DFT results

crystal	space group	case	method	remark	result
SnSi4C5	R3m	biaxial ε∥ = -0.75%, (10-10) plane	DFT-PBEsol	-	length of lattice vector c 38.92 Å; crystallographic density Dx 4.292 g/cc; mean nearest-neighbour (NN) spacing 1.892 Å; shortest center-to-vertex distance in the C coordination polyhedron 1.840 Å; first-shell C bond distance (max.) 2.045 Å; out-of-plane strain ε⊥ for the (10-10) orientation 0.300 %
SiSn	P63mc	-	DFT-PBEsol	-	cell volume per atom 27 Å3/atom
Al2PAs	R3m	biaxial ε∥ = +2.4%, (0001) plane	DFT-PBE	without LO-TO splitting	highest-frequency Γ mode without LO–TO splitting 404 cm⁻¹
Cd3ZnS4	P3m1	biaxial ε∥ = -1.2%, (0001) plane	DFT-PBE	-	calculated minimum direct band gap 1.331 eV